Computed values

Formula  Space group  Case  Functional  K_0 [GPa]  observed
Fe  Im-3m  started as Fmmm  MEAM (force field)  173  bulk modulus = 170 GPa (293 K)
Mo2P3F3  Cmmm  -  PET-MAD-S 1.6 (machine-learned potential)  99  -
W2TiVS8  Cmm2  -  PET-OMAD-S (machine-learned potential)  117  -
Pb4TiRuTa2O12  I4/mmm  -  MACE-MPA-0 (machine-learned potential)  169  -